- Y3Cu4Si4 [Immm, #71], r2SCAN structure, axes a < b < c: LAK + Boltzmann transport with a constant mean free path (remark: the same calculation in r2SCAN missed its lab check; so anisotropic that a polycrystal's value can lie far from the mean) weak-field ordinary Hall coefficient at 295 K with the magnetic field along the a axis 3.89 ×10⁻¹⁰ m³/C, low-field Hall coefficient R_0 for H ∥ b at T = 295 K 7.52 ×10⁻¹⁰ m³/C, R_H (ordinary, B → 0, B ∥ c, T = 295 K, negative if electron-like) 12.3 ×10⁻¹⁰ m³/C, ordinary Hall effect (OHE) coefficient averaged over orientations at 295 K (weak field, negative for electrons) 7.91 ×10⁻¹⁰ m³/C
- TiCu2P [I41/amd], r2SCAN structure: LAK + Boltzmann transport with a constant mean free path (remark: the same calculation in r2SCAN missed its lab check; the mean Hall coefficient's sign depends on the scattering that is assumed) weak-field ordinary Hall coefficient at 295 K with the magnetic field along the a axis -0.410 ×10⁻¹⁰ m³/C, R_H (ordinary, B → 0, B ∥ c, T = 295 K, negative if electron-like) -3.47 ×10⁻¹⁰ m³/C, ordinary Hall effect (OHE) coefficient averaged over orientations at 295 K (weak field, negative for electrons) -1.43 ×10⁻¹⁰ m³/C
- iridium ditelluride [C2, #5], r2SCAN structure, axes b < a < c: HSE06 + Boltzmann transport with a constant mean free path (remark: the same calculation in r2SCAN missed its lab check; without dispersion, so weakly bound layers or chains may lie too far apart; the mean Hall coefficient's sign depends on the scattering that is assumed; so anisotropic that a polycrystal's value can lie far from the mean) ordinary Hall effect (OHE) coefficient averaged over orientations at 295 K (weak field, negative for electrons) 3.04 ×10⁻¹⁰ m³/C
- tetragonal LaC2 [I4/mmm], r2SCAN structure: HSE06 + Boltzmann transport with a constant mean free path (remark: the same calculation in r2SCAN missed its lab check) weak-field ordinary Hall coefficient at 295 K with the magnetic field along the a axis -2.76 ×10⁻¹⁰ m³/C, R_H (ordinary, B → 0, B ∥ c, T = 295 K, negative if electron-like) -2.83 ×10⁻¹⁰ m³/C, ordinary Hall effect (OHE) coefficient averaged over orientations at 295 K (weak field, negative for electrons) -2.79 ×10⁻¹⁰ m³/C
- Ta2Be [I4/mcm, #140], r2SCAN structure: r²SCAN + SOC + Boltzmann transport with a constant relaxation time (remark: the same calculation in r2SCAN missed its lab check on Hall coefficients for a constant mean free path) weak-field ordinary Hall coefficient at 295 K with the magnetic field along the a axis 0.878 ×10⁻¹⁰ m³/C, R_H (ordinary, B → 0, B ∥ c, T = 295 K, negative if electron-like) 4.91 ×10⁻¹⁰ m³/C, ordinary Hall effect (OHE) coefficient averaged over orientations at 295 K (weak field, negative for electrons) 2.22 ×10⁻¹⁰ m³/C
- YCoIn5 [P4/mmm, #123], r2SCAN structure: HSE06 + Boltzmann transport with a constant mean free path (remark: the same calculation in r2SCAN missed its lab check) weak-field ordinary Hall coefficient at 295 K with the magnetic field along the a axis 2.42 ×10⁻¹⁰ m³/C, R_H (ordinary, B → 0, B ∥ c, T = 295 K, negative if electron-like) -3.28 ×10⁻¹⁰ m³/C, ordinary Hall effect (OHE) coefficient averaged over orientations at 295 K (weak field, negative for electrons) 0.521 ×10⁻¹⁰ m³/C
- potarite (PdHg) [P4/mmm, #123], r2SCAN structure: PBEsol + Boltzmann transport with a constant mean free path (remark: the same calculation in r2SCAN missed its lab check) weak-field ordinary Hall coefficient at 295 K with the magnetic field along the a axis -0.417 ×10⁻¹⁰ m³/C, R_H (ordinary, B → 0, B ∥ c, T = 295 K, negative if electron-like) 0.660 ×10⁻¹⁰ m³/C, ordinary Hall effect (OHE) coefficient averaged over orientations at 295 K (weak field, negative for electrons) -0.058 ×10⁻¹⁰ m³/C
- Li2AuTl [F-43m, #216], r2SCAN structure: LAK + Boltzmann transport with a constant relaxation time (remark: the same calculation in r2SCAN missed its lab check on Hall coefficients for a constant mean free path; the lattice has imaginary phonons at 295 K in one or more functionals) ordinary Hall effect (OHE) coefficient at 295 K (weak field, negative for electrons) 1.26 ×10⁻¹⁰ m³/C
- Lu3Os [Pnma, #62], r2SCAN structure, axes c < a < b: r²SCAN + Boltzmann transport with a constant relaxation time (remark: this method missed its lab check on Hall coefficients for a constant mean free path) weak-field ordinary Hall coefficient at 295 K with the magnetic field along the a axis -3.93 ×10⁻¹⁰ m³/C, low-field Hall coefficient R_0 for H ∥ b at T = 295 K -9.98 ×10⁻¹⁰ m³/C, R_H (ordinary, B → 0, B ∥ c, T = 295 K, negative if electron-like) -5.41 ×10⁻¹⁰ m³/C, ordinary Hall effect (OHE) coefficient averaged over orientations at 295 K (weak field, negative for electrons) -6.44 ×10⁻¹⁰ m³/C
- RhSi [P21/c], r2SCAN structure, axes a < b < c: LAK + Boltzmann transport with a constant mean free path (remark: the same calculation in r2SCAN missed its lab check) ordinary Hall effect (OHE) coefficient averaged over orientations at 295 K (weak field, negative for electrons) 9.14 ×10⁻¹⁰ m³/C
- Pt5Ga3 [Cmmm, #65], r2SCAN structure, axes c < a < b: PBEsol + Boltzmann transport with a constant relaxation time (remark: the same calculation in r2SCAN missed its lab check on Hall coefficients for a constant mean free path; the lattice has imaginary phonons at 295 K in one or more functionals; so anisotropic that a polycrystal's value can lie far from the mean) weak-field ordinary Hall coefficient at 295 K with the magnetic field along the a axis -0.996 ×10⁻¹⁰ m³/C, low-field Hall coefficient R_0 for H ∥ b at T = 295 K -1.99 ×10⁻¹⁰ m³/C, R_H (ordinary, B → 0, B ∥ c, T = 295 K, negative if electron-like) -0.454 ×10⁻¹⁰ m³/C, ordinary Hall effect (OHE) coefficient averaged over orientations at 295 K (weak field, negative for electrons) -1.15 ×10⁻¹⁰ m³/C
- LaNiC2 [Amm2], r2SCAN structure, axes a < b < c: r²SCAN + SOC + Boltzmann transport with a constant mean free path (remark: the same calculation in r2SCAN missed its lab check; a component's sign depends on the scattering that is assumed; so anisotropic that a polycrystal's value can lie far from the mean) weak-field ordinary Hall coefficient at 295 K with the magnetic field along the a axis 4.13 ×10⁻¹⁰ m³/C, low-field Hall coefficient R_0 for H ∥ b at T = 295 K -1.67 ×10⁻¹⁰ m³/C, R_H (ordinary, B → 0, B ∥ c, T = 295 K, negative if electron-like) -1.04 ×10⁻¹⁰ m³/C, ordinary Hall effect (OHE) coefficient averaged over orientations at 295 K (weak field, negative for electrons) 0.472 ×10⁻¹⁰ m³/C
- Y2Ni2In [P4/mbm, #127], r2SCAN structure: PBEsol + Boltzmann transport with a constant relaxation time (remark: the same calculation in r2SCAN missed its lab check on Hall coefficients for a constant mean free path; a component's sign depends on the scattering that is assumed) weak-field ordinary Hall coefficient at 295 K with the magnetic field along the a axis -0.696 ×10⁻¹⁰ m³/C, R_H (ordinary, B → 0, B ∥ c, T = 295 K, negative if electron-like) -2.24 ×10⁻¹⁰ m³/C, ordinary Hall effect (OHE) coefficient averaged over orientations at 295 K (weak field, negative for electrons) -1.21 ×10⁻¹⁰ m³/C
- LiMg2Tl [Fm-3m, #225], r2SCAN structure: r²SCAN + Boltzmann transport with a constant mean free path (remark: this method missed its lab check; the lattice has imaginary phonons at 295 K in one or more functionals; the bands' parts of the mean Hall coefficient nearly cancel, so unequal scattering could change even its sign) ordinary Hall effect (OHE) coefficient at 295 K (weak field, negative for electrons) 1.40 ×10⁻¹⁰ m³/C
- SrAu2Sn2 [P4/nmm, #129], r2SCAN structure: r²SCAN + Boltzmann transport with a constant relaxation time (remark: this method missed its lab check on Hall coefficients for a constant mean free path) weak-field ordinary Hall coefficient at 295 K with the magnetic field along the a axis 6.00 ×10⁻¹⁰ m³/C, R_H (ordinary, B → 0, B ∥ c, T = 295 K, negative if electron-like) -1.55 ×10⁻¹⁰ m³/C, ordinary Hall effect (OHE) coefficient averaged over orientations at 295 K (weak field, negative for electrons) 3.48 ×10⁻¹⁰ m³/C
- La2Zn3Ge6 [Cmcm, #63], r2SCAN structure, axes c < a < b: r²SCAN + SOC + Boltzmann transport with a constant mean free path (remark: the same calculation in r2SCAN missed its lab check; so anisotropic that a polycrystal's value can lie far from the mean) weak-field ordinary Hall coefficient at 295 K with the magnetic field along the a axis -16.4 ×10⁻¹⁰ m³/C, low-field Hall coefficient R_0 for H ∥ b at T = 295 K 11.8 ×10⁻¹⁰ m³/C, R_H (ordinary, B → 0, B ∥ c, T = 295 K, negative if electron-like) -27.1 ×10⁻¹⁰ m³/C, ordinary Hall effect (OHE) coefficient averaged over orientations at 295 K (weak field, negative for electrons) -10.5 ×10⁻¹⁰ m³/C